melt-quenched amorphous ZnO-MgO-SnO2-In2O3 (29.2 mol% MgO, 23.8 mol% SnO2 and 8.1 mol% In2O3, balance ZnO) by r2SCAN+rVV10 (remark: a learned potential made the glass) => harmonic heat capacity at 500 K 0.549 J g⁻¹ K⁻¹, harmonic heat capacity at 600 K 0.565 J g⁻¹ K⁻¹
melt-quenched amorphous Bi2O3-La2O3-WO3-TeO2 (29.5 mol% WO3, 23.3 mol% La2O3 and 15.5 mol% TeO2, balance Bi2O3) by r2SCAN+rVV10 (remark: a learned potential made the glass) => harmonic heat capacity at 100 K 0.149 J g⁻¹ K⁻¹, harmonic heat capacity at 150 K 0.199 J g⁻¹ K⁻¹, harmonic heat capacity at 200 K 0.235 J g⁻¹ K⁻¹, harmonic heat capacity at 250 K 0.260 J g⁻¹ K⁻¹, harmonic heat capacity at 300 K 0.278 J g⁻¹ K⁻¹, harmonic heat capacity at 400 K 0.302 J g⁻¹ K⁻¹
melt-quenched amorphous Al2O3-Ta2O5-HfO2 (33.3 mol% Ta2O5 and 29.1 mol% HfO2, balance Al2O3) by r2SCAN+rVV10 (remark: a learned potential made the glass) => harmonic heat capacity at 500 K 0.442 J g⁻¹ K⁻¹, harmonic heat capacity at 600 K 0.461 J g⁻¹ K⁻¹
a-Ta36W64 by r2SCAN meta-GGA (remark: a learned potential made the glass; some cells are partly ordered) => harmonic heat capacity at 500 K 0.135 J g⁻¹ K⁻¹, harmonic heat capacity at 600 K 0.135 J g⁻¹ K⁻¹
melt-quenched amorphous C0.92H0.08 (ρ = 3.156 g/cm³) by r2SCAN+rVV10 (remark: a learned potential made the glass; the glass is under strong stress) => harmonic heat capacity at 100 K 0.0445 J g⁻¹ K⁻¹, harmonic heat capacity at 150 K 0.140 J g⁻¹ K⁻¹, harmonic heat capacity at 200 K 0.280 J g⁻¹ K⁻¹, harmonic heat capacity at 250 K 0.448 J g⁻¹ K⁻¹, harmonic heat capacity at 300 K 0.624 J g⁻¹ K⁻¹, harmonic heat capacity at 400 K 0.955 J g⁻¹ K⁻¹
melt-quenched amorphous Ge23Se47Te30 by r2SCAN+rVV10 (remark: a learned potential made the glass) => harmonic heat capacity at 100 K 0.195 J g⁻¹ K⁻¹, harmonic heat capacity at 150 K 0.229 J g⁻¹ K⁻¹, harmonic heat capacity at 200 K 0.245 J g⁻¹ K⁻¹, harmonic heat capacity at 250 K 0.253 J g⁻¹ K⁻¹, harmonic heat capacity at 300 K 0.258 J g⁻¹ K⁻¹, harmonic heat capacity at 400 K 0.264 J g⁻¹ K⁻¹
melt-quenched amorphous Ge33Se32Te35 by r2SCAN+rVV10 (remark: a learned potential made the glass) => harmonic heat capacity at 100 K 0.195 J g⁻¹ K⁻¹, harmonic heat capacity at 150 K 0.227 J g⁻¹ K⁻¹, harmonic heat capacity at 200 K 0.242 J g⁻¹ K⁻¹, harmonic heat capacity at 250 K 0.250 J g⁻¹ K⁻¹, harmonic heat capacity at 300 K 0.254 J g⁻¹ K⁻¹, harmonic heat capacity at 400 K 0.259 J g⁻¹ K⁻¹
amorphous Si31Ge20Te49 by r2SCAN+rVV10 (remark: a learned potential made the glass) => harmonic heat capacity at 500 K 0.282 J g⁻¹ K⁻¹, harmonic heat capacity at 600 K 0.284 J g⁻¹ K⁻¹
a-B15Co35Fe45Zr5 by r2SCAN meta-GGA (remark: a learned potential made the glass) => harmonic heat capacity at 500 K 0.457 J g⁻¹ K⁻¹, harmonic heat capacity at 600 K 0.463 J g⁻¹ K⁻¹
melt-quenched amorphous Hf0.39Zr0.27La0.26Al0.08OxNy (N/(N+O) = 0.42) by r2SCAN+rVV10 (remark: a learned potential made the glass) => harmonic heat capacity at 100 K 0.138 J g⁻¹ K⁻¹, harmonic heat capacity at 150 K 0.201 J g⁻¹ K⁻¹, harmonic heat capacity at 200 K 0.250 J g⁻¹ K⁻¹, harmonic heat capacity at 250 K 0.285 J g⁻¹ K⁻¹, harmonic heat capacity at 300 K 0.311 J g⁻¹ K⁻¹, harmonic heat capacity at 400 K 0.344 J g⁻¹ K⁻¹
melt-quenched amorphous ZrO2-TiO2-SrO-SiO2 (28 mol% TiO2, 23 mol% SrO and 20 mol% SiO2, balance ZrO2) by r2SCAN+rVV10 (remark: a learned potential made the glass) => harmonic heat capacity at 500 K 0.641 J g⁻¹ K⁻¹, harmonic heat capacity at 600 K 0.666 J g⁻¹ K⁻¹
a-B15Fe67P18 by r2SCAN meta-GGA (remark: a learned potential made the glass) => harmonic heat capacity at 500 K 0.527 J g⁻¹ K⁻¹, harmonic heat capacity at 600 K 0.537 J g⁻¹ K⁻¹
melt-quenched amorphous Sb17Se32Te51 by r2SCAN+rVV10 (remark: a learned potential made the glass) => harmonic heat capacity at 100 K 0.184 J g⁻¹ K⁻¹, harmonic heat capacity at 150 K 0.204 J g⁻¹ K⁻¹, harmonic heat capacity at 200 K 0.212 J g⁻¹ K⁻¹, harmonic heat capacity at 250 K 0.216 J g⁻¹ K⁻¹, harmonic heat capacity at 300 K 0.219 J g⁻¹ K⁻¹, harmonic heat capacity at 400 K 0.221 J g⁻¹ K⁻¹
melt-quenched amorphous As46Se33Si21 by r2SCAN+rVV10 (remark: a learned potential made the glass) => harmonic heat capacity at 500 K 0.363 J g⁻¹ K⁻¹, harmonic heat capacity at 600 K 0.366 J g⁻¹ K⁻¹
melt-quenched amorphous SiO2-Al2O3-B2O3 (21.6 mol% Al2O3 and 13.5 mol% B2O3, balance SiO2) by r2SCAN+rVV10 (remark: a learned potential made the glass) => harmonic heat capacity at 500 K 1.02 J g⁻¹ K⁻¹, harmonic heat capacity at 600 K 1.09 J g⁻¹ K⁻¹
melt-quenched amorphous C0.65B0.28H0.07 (ρ = 1.862 g/cm³) by r2SCAN+rVV10 (remark: a learned potential made the glass) => harmonic heat capacity at 100 K 0.191 J g⁻¹ K⁻¹, harmonic heat capacity at 150 K 0.370 J g⁻¹ K⁻¹, harmonic heat capacity at 200 K 0.565 J g⁻¹ K⁻¹, harmonic heat capacity at 250 K 0.758 J g⁻¹ K⁻¹, harmonic heat capacity at 300 K 0.939 J g⁻¹ K⁻¹, harmonic heat capacity at 400 K 1.25 J g⁻¹ K⁻¹
melt-quenched amorphous Ge15S35Te50 by r2SCAN+rVV10 (remark: a learned potential made the glass; the alloy has partly unmixed) => harmonic heat capacity at 500 K 0.283 J g⁻¹ K⁻¹, harmonic heat capacity at 600 K 0.285 J g⁻¹ K⁻¹
melt-quenched amorphous Si0.81Ba0.19OxNy (N/(N+O) = 0.77) by r2SCAN+rVV10 (remark: a learned potential made the glass) => harmonic heat capacity at 500 K 0.678 J g⁻¹ K⁻¹, harmonic heat capacity at 600 K 0.721 J g⁻¹ K⁻¹
melt-quenched amorphous Y2O3-Sc2O3-ZrO2-HfO2 (18.1 mol% Sc2O3, 15.5 mol% ZrO2 and 12.1 mol% HfO2, balance Y2O3) by r2SCAN+rVV10 (remark: a learned potential made the glass) => harmonic heat capacity at 100 K 0.184 J g⁻¹ K⁻¹, harmonic heat capacity at 150 K 0.288 J g⁻¹ K⁻¹, harmonic heat capacity at 200 K 0.365 J g⁻¹ K⁻¹, harmonic heat capacity at 250 K 0.419 J g⁻¹ K⁻¹, harmonic heat capacity at 300 K 0.456 J g⁻¹ K⁻¹, harmonic heat capacity at 400 K 0.502 J g⁻¹ K⁻¹
melt-quenched amorphous HfO2-ZrO2-Ta2O5-Al2O3 (27.3 mol% ZrO2, 8.5 mol% Ta2O5 and 5.1 mol% Al2O3, balance HfO2) by r2SCAN+rVV10 (remark: a learned potential made the glass) => harmonic heat capacity at 100 K 0.130 J g⁻¹ K⁻¹, harmonic heat capacity at 150 K 0.197 J g⁻¹ K⁻¹, harmonic heat capacity at 200 K 0.250 J g⁻¹ K⁻¹, harmonic heat capacity at 250 K 0.290 J g⁻¹ K⁻¹, harmonic heat capacity at 300 K 0.320 J g⁻¹ K⁻¹, harmonic heat capacity at 400 K 0.358 J g⁻¹ K⁻¹
a-Ni67Si33 by r2SCAN meta-GGA (remark: a learned potential made the glass) => harmonic heat capacity at 100 K 0.243 J g⁻¹ K⁻¹, harmonic heat capacity at 150 K 0.342 J g⁻¹ K⁻¹, harmonic heat capacity at 200 K 0.400 J g⁻¹ K⁻¹, harmonic heat capacity at 250 K 0.434 J g⁻¹ K⁻¹, harmonic heat capacity at 300 K 0.456 J g⁻¹ K⁻¹, harmonic heat capacity at 400 K 0.479 J g⁻¹ K⁻¹
melt-quenched amorphous HfO2-TiO2-La2O3 (25.6 mol% TiO2 and 11.1 mol% La2O3, balance HfO2) by r2SCAN+rVV10 (remark: a learned potential made the glass) => harmonic heat capacity at 500 K 0.379 J g⁻¹ K⁻¹, harmonic heat capacity at 600 K 0.391 J g⁻¹ K⁻¹
amorphous Sb33Ge31S36 by r2SCAN+rVV10 (remark: a learned potential made the glass) => harmonic heat capacity at 100 K 0.217 J g⁻¹ K⁻¹, harmonic heat capacity at 150 K 0.265 J g⁻¹ K⁻¹, harmonic heat capacity at 200 K 0.291 J g⁻¹ K⁻¹, harmonic heat capacity at 250 K 0.305 J g⁻¹ K⁻¹, harmonic heat capacity at 300 K 0.314 J g⁻¹ K⁻¹, harmonic heat capacity at 400 K 0.323 J g⁻¹ K⁻¹
melt-quenched amorphous Al2O3-MgO (42.5 mol% MgO, balance Al2O3) by r2SCAN+rVV10 (remark: a learned potential made the glass) => harmonic heat capacity at 500 K 1.03 J g⁻¹ K⁻¹, harmonic heat capacity at 600 K 1.08 J g⁻¹ K⁻¹